Calculated properties

At the PBE+D3(BJ) level, Mo4SSe5Te2 (P3m1) (P3m1 order with 15% unlike pairs) shows a relative energy vs. the P3m1 ordering with 12% heteroatomic pairs of 3.640 meV/atom.